Within RPBE//rev-vdW-DF2, *MoI3 → *MoI2 + *I on t-MoSi2(112) (tetragonal phase, Si-terminated) (remark: this method puts whole depositions too far uphill) is found to have a reaction energy (each species adsorbed separately) of -0.44 eV.
The reaction O-H* + Ru(dmbd)(CO)3 → O-Ru(CO)3(dmbd·H)* (Ru(dmbd)(CO)3 = tricarbonyl(2,3-dimethylbutadiene)ruthenium) at a full inhibitor layer of butylphosphonic acid (bound by BuPO3H2 + OH* → PC4H10O3* + H2O; 3.4 per nm²), less one molecule per cell, on amorphous SiO2 with 4.1 OH/nm² (1.45 nm² cell) was studied in HSE06-D3(BJ)//r2SCAN+rVV10 (remark: not checked against measurements; one patch of a glass that a learned potential made; the slab has a lower form), where its reaction energy (from the separated reactants to the adsorbed products) equals 0.36 eV.
Within RPBE//rev-vdW-DF2, the reaction Ir(MeCp)(cod)* + O* → Ir(cyclo[CCH2CH2CHCHCH2CH2CH])(MeCp)* + OH* on Ir(211) (cod: 1,5-cyclooctadiene) (remark: this method puts whole depositions too far uphill) is found to have a reaction energy (each species adsorbed separately) of -1.16 eV.
The reaction O-H* + butanal → O-(butanal·H)* on amorphous WO3 with 4.1 OH per nm² (a model of tungsten's native oxide) (1.46 nm² cell) was studied in rev-vdW-DF2//r2SCAN+rVV10 (remark: not checked against measurements; one patch of a glass that a learned potential made), where its reaction energy (from the separated reactants to the adsorbed products) equals -0.69 eV.
Within optB88-vdW//rev-vdW-DF2, Mo(CO)4(ads) → Mo(CO)3(ads) + CO(ads) on Mo5Si3(110) with Si termination (remark: this method puts whole depositions too far uphill) is found to have a reaction energy (each species adsorbed separately) of -0.36 eV.
The etch step (*Si)2(*SiF)GeF + F2(g) → (*Si)2GeF2 + *SiF2 (F2 breaking the Ge-Si dimer bond; Ge in place of the reacting Si atom) on F-terminated Si(100)-(2×1), one F per dimer atom (1.18 nm² cell) was studied in RPBE//r2SCAN+rVV10 (remark: not checked against measurements), where its reaction energy (from the separated reactants to the product) equals -6.45 eV.
the reaction Al(Me-amd)I2* → AlI2* + Me-amd* on Al-terminated θ-CuAl2(001) (Me-amd: N,N'-dimethylacetamidinate) was studied in RPBE//rev-vdW-DF2 (remark: this method puts whole depositions too far uphill), where its reaction energy (each species adsorbed separately) equals -0.72 eV.
Within rev-vdW-DF2, bond scission in TiCl3* yielding TiCl2* + Cl* on Si-terminated TiSi(210) (axes chosen so that b < c < a) (remark: this method puts whole depositions too far uphill) is found to have a reaction energy (each species adsorbed separately) of 0.43 eV.
Within RPBE//rev-vdW-DF2, the decomposition of surface-bound CH3C(CH2)NH2 to surface-bound CH3C(CH2)NH and hydrogen adatom on Cu(111) (remark: not checked against measurements) is found to have a reaction energy (each species adsorbed separately) of 0.52 eV.
The etch step *WF2 + *F → WF3(g) (the W is an adatom, and takes F from the terrace) on W(110) with 3.5 F per nm² on its terrace (1.13 nm² cell) was studied in r2SCAN+rVV10 (remark: not checked against measurements; the open-shell product is less sure), where its reaction energy (to the separated products) equals 5.74 eV, its desorption energy of the gaseous product equals 4.72 eV and its desorption energy of the gaseous product (from its lowest adsorbed form found) equals 5.60 eV.
Within RPBE//rev-vdW-DF2, the reaction TaF4* → TaF3* + F* on N-terminated ε-TaN(10-11) (remark: this method puts whole depositions too far uphill) is found to have a reaction energy (each species adsorbed separately) of -0.64 eV.
Al(Me-amd)Cl* → AlCl* + Me-amd* on the Al/Ni-terminated NiAl(110) surface (Me-amd: N,N'-dimethylacetamidinate) was studied in r2SCAN+rVV10//rev-vdW-DF2 (remark: this method puts whole depositions too far uphill), where its reaction energy (each species adsorbed separately) equals 0.55 eV.
Within RPBE//rev-vdW-DF2, cyclo[C(C(C)(CH3))CHCHC(CH)CHCH]* + O* → cyclo[C(C(C)(CH3))CHCHC(C)CHCH]* + OH* on Ru(10-11) (remark: not checked against measurements) is found to have a reaction energy (each species adsorbed separately) of 0.45 eV.
The reaction HfCl4 → HfCl3* + Cl* at a full inhibitor layer of (dimethylamino)trimethylsilane (bound by SiMe3(NMe2) → SiC5H14N* + ½ H2; 1.8 per nm²), less one molecule per cell, on Pt (111), bare (1.67 nm² cell) was studied in rev-vdW-DF2//r2SCAN+rVV10 (remark: not checked against measurements), where its reaction energy (from the separated reactants to the adsorbed products) equals -1.84 eV.
The reaction CF3C2H4SH → C3H4F3S* + H* (by S-H scission) on amorphous Al2O3 with 7.2 OH/nm² (1.11 nm² cell) was studied in HSE06-D3(BJ)//r2SCAN+rVV10 (remark: not checked against measurements; one patch of a glass that a learned potential made; the slab has a lower form), where its reaction energy (from the separated reactants to the adsorbed products) equals -0.58 eV.
Within r2SCAN+rVV10//rev-vdW-DF2, the elementary step TiI4* + AlCl2* → AlCl2I* + TiI3* on the Al-terminated (110) surface of γ-TiAl (remark: this method puts whole depositions too far uphill; the energy of spin polarization is rev-vdW-DF2's; an adsorbed state has a lower form, perhaps behind a barrier; the slab's lower magnetic state isn't used) is found to have a reaction energy (each species adsorbed separately) of -1.67 eV.
Within r2SCAN+rVV10//rev-vdW-DF2, the reaction Zr(CH3)Cp2* → Zr(CH3)(Cp)* + (Cp)* on Si-terminated ZrSi2(021) (axes c < a < b) (remark: this method puts whole depositions too far uphill) is found to have a reaction energy (each species adsorbed separately) of -0.18 eV.
Within RPBE//rev-vdW-DF2, N2H4* → 2 NH2* on F-precovered Mo(110) (7.1 F/nm²) (1.12 nm² cell) (remark: not checked against measurements; the layer rearranges into a higher form than its reference, and a lower one may exist) is found to have a reaction energy (each species adsorbed separately) of -1.94 eV.
Within rev-vdW-DF2//r2SCAN+rVV10, the reaction [C2H3O2]* + Ru(tmm)(CO)3 → [C2H3O2]Ru(tmm)(CO)2* + CO (Ru(tmm)(CO)3 = tricarbonyl(trimethylenemethane)ruthenium) at a full inhibitor layer of acetic acid (bound by AcOH + OH* → C2H3O2* + H2O; 5.7 per nm²) on native oxide of Co metal (wurtzite CoO(0001) model, 5.7 bridging OH groups per nm²) (1.40 nm² cell) (remark: not checked against measurements; this method nearly closes the oxide's gap) is found to have a reaction energy (from the separated reactants to the adsorbed products) of 1.42 eV and a reaction energy (from the separated reactants to the separated products) of 1.38 eV.
The reaction Zn-O + H2O → Zn-OH + H-O of one molecule with one Zn-O bond in non-crystalline InGaZnO4 (lowest found in a search over such bonds) was studied in rev-vdW-DF2 on r2SCAN+rVV10 geometries (remark: the same calculation in r2SCAN+rVV10 missed its lab check on reaction energies; a learned potential made the glass; the search is unsure in glasses with a metal; includes a lasting rearrangement of the glass), where its reaction energy (from the free gas and the empty glass, negative if favourable) equals -0.32 eV.
Within rev-vdW-DF2 on r2SCAN+rVV10 geometries, the reaction Si-CH3 + H2 → Si-H + CH4 of one molecule with one Si-CH3 bond in hydrogenated amorphous silicon carbonitride (SiCN:H) with 39% H (modelled as Si36N22C28H54) (at one 1.88 Å bond picked as typical, with the attacked Si bonded to 4 C, and the leaving C to 3 H and 1 Si at angles of 107°, 113° and 115° to the bond) (remark: the same calculation in r2SCAN+rVV10 missed its lab check on reaction energies; the glass is a bond-switching model) is found to have a reaction energy (from the free gas and the empty glass, with the by-product removed to the gas, negative if favourable) of -0.19 eV.
the dissociation of adsorbed CH3N into adsorbed CH3 and N on the Co/Si-terminated CoSi(100) surface was studied in RPBE//rev-vdW-DF2 (remark: not checked against measurements), where its reaction energy (each species adsorbed separately) equals 0.39 eV.
The reaction N-H* + SnCl4 → N-SnCl3* + HCl on NH2/NH-terminated amorphous Si3N4 (4.3 NH2/nm², 4.3 NH/nm²) (1.16 nm² cell) was studied in rev-vdW-DF2//r2SCAN+rVV10 (remark: not checked against measurements; its edge-sharing tetrahedra may be unusually reactive; one patch of a glass that a learned potential made; the slab has a lower form), where its reaction energy (from the separated reactants to the adsorbed products) equals -0.69 eV, its reaction energy (from the separated reactants to the separated products) equals -0.30 eV and its desorption energy of the gaseous product equals 0.39 eV.
Within r2SCAN+rVV10//rev-vdW-DF2, the decomposition of surface-bound CH3CH to surface-bound CH2CH and hydrogen adatom on Ni(111) (remark: not checked against measurements) is found to have a reaction energy (each species adsorbed separately) of -0.13 eV.
The reaction acetone → C3H5O* + H* (by C-H scission, with the H going to the surface's N) on TiN (100), bare (1.16 nm² cell) was studied in RPBE//r2SCAN+rVV10 (remark: not checked against measurements), where its reaction energy (from the separated reactants to the adsorbed products, with the surface annealed) equals 0.53 eV.
Within optB88-vdW//rev-vdW-DF2, surface decomposition of SiHI3* to SiHI2* + I* on the Si termination of TaSi2(10-12) (remark: not checked against measurements; the surface itself rearranges) is found to have a reaction energy (each species adsorbed separately) of -1.42 eV.
Within optB88-vdW//r2SCAN+rVV10, the reaction butanal → C4H8O* (in which its C bonds to the surface's O) on hydroxylated (-111) surface of monoclinic ZrO2, with 4.5 bridging OH groups per nm² (1.33 nm² cell) (remark: not checked against measurements) is found to have a reaction energy (from the separated reactants to the adsorbed products) of -1.34 eV.
Within RPBE//r2SCAN+rVV10, the etch step *Hf + *OH + HBr(g) → *Hf-Br + H2O(g) (HBr turning OH into H2O) on aminated (001) surface of monoclinic HfO2, with 3.8 bridging NH2 and 3.8 bridging OH per nm² (1.06 nm² cell) (remark: not checked against measurements; other bonds change too; the surface is metastable, as it has a lower form) is found to have a reaction energy (from the separated reactants to the separated products) of 0.49 eV, a reaction energy (from the separated reactants to the adsorbed products, before desorption) of -0.66 eV and a desorption energy of the gaseous product of 1.14 eV.
Within HSE06-D3(BJ)//r2SCAN+rVV10, the reaction [C4H9S]* + MoCl5 → Cl* + [C4H9S]MoCl4 at a full inhibitor layer of butanethiol (bound by BuSH + OH* → C4H9S* + H2O; 5.6 per nm²), less one molecule per cell, on Cu2O(100) with 5.6 bridging OH/nm² (model of native copper oxide) (1.43 nm² cell) (remark: not checked against measurements) is found to have a reaction energy (from the separated reactants to the separated products) of 0.15 eV.
Within rev-vdW-DF2 on r2SCAN+rVV10 geometries, the reaction Si-N + HF → Si-F + H-N of one molecule with one Si-N bond in amorphous SiBCN with 8% H (modelled as Si28B24N54C8H10) (at one 1.83 Å bond picked for a low product, with the attacked Si bonded to 3 N and 1 C, and the leaving N to 1 B and 2 Si at angles of 97° and 127° to the bond) (remark: the same calculation in r2SCAN+rVV10 missed its lab check on reaction energies; the glass is a bond-switching model; this glass's gap and easiest reactions may be those of defects) is found to have a reaction energy (from the free gas and the empty glass, negative if favourable) of -2.66 eV.
the reaction CH2C* → CH2* + C* on Si/Ti-terminated C54-TiSi2(131) (axes a < b < c) was studied in RPBE//rev-vdW-DF2 (remark: not checked against measurements; the surface itself rearranges), where its reaction energy (each species adsorbed separately) equals 0.62 eV.
The etch step F2(g) → 2 F (together on the site's own Si), with the surface's Ge-Si and Si-H parted (the first reaction of F2 near the Si-Ge dimer bond of (*Ge)2(*GeH)SiH) on Si0.5Ge0.5(100)-(2×1) slab with every dimer atom bonded to a single H (at a site where one Ge atom starts bonded to H at 1.54, Si at 2.40, Si at 2.41, Si at 2.44 Å, 1.22 nm² cell) was studied in r2SCAN+rVV10 (remark: not checked against measurements; one random arrangement of the alloy; other bonds change too), where its reaction energy (from the separated reactants to the product) equals -7.38 eV.